HSE06 run on Bi3Ir4SbSe4 (R3) finished: median optical excitation energy = 3.912 eV, mixing energy relative to IrBiSe and IrSbSe in the P213 structure = 4.336 meV/atom
HSE06 run on In3Al2NP4 (Cm), (010) surface, 5.9 Å film finished: ionization potential (IP) = 5.84 eV
r2SCAN run on SiY3 (Pnma), neutral yttrium monovacancy (3-fold site), 32-atom cell, Y-rich growth conditions finished: defect formation enthalpy ΔHf = 2.18 eV
rev-vdW-DF2 run on Ag2BrI (P63mc), two-dimensional structure, 3-layer-thick film finished: computed smallest valence-to-conduction band gap at the same k-point = 0.837 eV
HSE12s run on InRuZr, (010)-oriented slab, ~12 Å slab cut parallel to {001} of the tetragonal parent structure, with Zn occupying the outermost In sites finished: mean density of states in a window of roughly ±0.2 eV centred on EF = 0.605 states/eV per atom
r2SCAN run on SSe2Zn3 (Cc), sulfur-site iodine, 1 out of 6 (remark: doubtful) finished: energy of substitution = 2.82 eV
PBEsol run on (010)-oriented Ni3O6Tl surface (C2/m), film thickness 8.4 Å finished: largest single-site spin moment (m_max) = 0.621 μ_B
HSE06 run on Al2AsGa2Sb3 (Pm), arsenic-site tellurium (next to 1 Al and 3 Ga), 1 out of 4 finished: computed largest energy gap near the Fermi level = 1.035 eV, computed HOMO-LUMO energy gap ΔEHL = 0.000 eV
HSEsol+SOC run on (010)-oriented Cs2PdTe2 surface (Immm), film thickness 8.2 Å finished: computed smallest valence-to-conduction band gap at the same k-point = 1.827 eV
r2SCAN+SOC run on Fe2Hf3In3 (P31m), indium-site cadmium, 1 out of 9 (remark: doubtful: it includes the strain energy of another functional's geometry) finished: energy of substitution = 0.45 eV
HSEsol run on Al2GaN5Sc2 (R3m), neutral aluminum monovacancy (site 1 of 2), calculated in a cell of 40 atoms (remark: doubtful) finished: M_tot per cell = 0.499 μ_B, largest single-site spin moment (m_max) = 0.375 μ_B
PBEsol run on Pb4S5Se2Sn4Te (Pm) finished: ΔHf = -0.46 eV atom⁻¹
r2SCAN+rVV10 run on Na3Ca2TaO6 (Fddd), neutral Ca vacancy, 24-atom cell, from the pure elements finished: defect formation enthalpy ΔHf = 9.60 eV
HSE06 run on (100)-oriented AlCsH2 surface (Cmcm), film thickness 5.9 Å finished: E_vac − E_CBM = 1.09 eV
HSE06 run on AlAs4In3 (Pm), aluminum-site germanium (site 1 of 2), 1 out of 4 (remark: doubtful: it includes the strain energy of another functional's geometry) finished: energy of substitution = 1.90 eV
MS-PBEl run on CdHg4Te5 (I-4), Sb substituting for Te (next to 4 Hg), 1 in 15 (remark: doubtful: it includes the strain energy of another functional's geometry) finished: energy of substitution = 0.86 eV